low-density a-InGaZnO4 (ρ = 5.53 g/cm³), O atom (bonded to 1 In, 1 Ga and 2 Zn at 1.90 to 2.32 Å), defect-free, melt-quenched sample 1; HSE06 on r2SCAN geometries (remark: such values missed their lab check; a learned potential made the glass; the sign means little, as η is near 1); C_Q(¹⁷O): -1.02 MHz